DFT-r2SCAN run on α-alumina, point defect W_Al, total spin moment of 2 μB in the -1 charge state and 1 μB in the -2 charge state (remark: one charge is never the lowest (negative U); one charge would lose its carrier to a band; a lower state was found; such values missed their lab check) finished: Franck–Condon shift dFC in charge state -1, from the geometry of charge state -2 = 2.52 eV, SHR in charge state -1, from the geometry of charge state -2 = 67, ħω_eff, charge state q = -1, along the -1/-2 configuration coordinate = 34 meV, ħω_eff, charge state q = -2, along the -1/-2 configuration coordinate = 31 meV
rev-vdW-DF2 run on Hf(CH3NCH2)(N(CH3)2)3 adsorbed on Si-terminated HfSi(210) (axes b < c < a) (remark: this method missed its lab check) finished: E_f (vs. Hf(s), CH4(g), NH3(g), H2(g)) = 2.97 eV
r2SCAN on HSE06 geometries run on HfO2 (Pca21), F on O's site next to Y on Hf's site, charge +1, spin 1/2, on the O site with 3 Hf at a mean 2.10 Å, about C1 symmetry, nucleus: Hf with 7 O at 2.03 to 2.28 Å, 4.54 Å from the atom with the most spin (remark: the electron may be partly the host's own) finished: spin density integrated over the atom's Voronoi cell = 0.000 electrons
RPBE + harmonic transition-state theory on rescaled r2SCAN geometries and vibrations run on niobium trialuminide (I4/mmm, No. 139), diffusion of interstitial Cl, along the fastest axis, which lies in the (001) plane, Cl2 pressure of 1 bar, dilute-solution approximation, ignoring compound phases (remark: not checked against measurements) finished: log₁₀ of the permeability Φ (atoms m⁻¹ s⁻¹) at 100 °C = -61.6, log₁₀ of the permeability Φ (atoms m⁻¹ s⁻¹) at 400 °C = -26.2, log₁₀ of the permeability Φ (atoms m⁻¹ s⁻¹) at 800 °C = -9.7
PBEsol on HSE06 geometries run on diamond cubic Si (Fd-3m), Bi on Si's site next to a vacancy of Si, charge +1, spin 1, about Cs symmetry, nucleus: Si with 4 Si at 2.36 Å, 5.92 Å from the atom with the most spin, mean of 2 alike (remark: the ground state is unsure; not a gapped ground state in this method) finished: spin density integrated over the atom's Voronoi cell = 0.017 electrons
optB86b-vdW on r2SCAN geometries run on Ni2Al3 (P-3m1), V migration by the vacancy mechanism, on Ni's site, paired with a vacancy of Ni (remark: not checked against measurements) finished: vacancy–solute binding energy, positive for attraction = 0.76 eV
RPBE run on B diffusion along the Σ5 (310)[001] symmetric tilt grain boundary in fcc Ir (remark: the same calculation in r2SCAN missed its lab check) finished: sum of migration energy along [001] and any defect formation energy = 1.02 eV, sum of migration energy along [1-30] and any defect formation energy = 0.95 eV, activation energy in the easiest direction minus the bulk value = -1.31 eV, Qgb,min − Q_bulk + E_seg = -2.90 eV
rev-vdW-DF2 with spin-orbit coupling run on parallel bilayer of boron phosphide in Ab Bc stacking, sites labeled bottom to top, uppercase for anions and lowercase for cations (remark: not checked against measurements) finished: electrostatic potential offset Δφ of the upper layer relative to the lower (averaged over atomic positions) = 154.1 mV